crystal, system, method, remark, result
O vacancy with 2 added H near the a-HfO2/a-SiO2 interface (model 2), "d_int = 0.3 Å (in a-HfO2, from interface #1)", TASK, one site in one model; a metastable level in HSE06; the same calculation in HSE06 missed its lab check, "ε(+1/0) − E_VBM, a-HfO2 0.88 eV"
"near-interfacial V_O defect with one H atom added, a-HfO2 on a-Al2O3", "d_int = 0.9 Å (in a-Al2O3, from interface #1)", HISS, one site in one model; the passivant doesn't stay bonded at the defect; a nearby site is lower; a lower state of another sort isn't counted; includes a wider rearrangement of the stack; its depth differs with its charge; the same calculation in HSE06 missed its lab check, "ε(+3/+1) − E_VBM, a-HfO2 3.10 eV"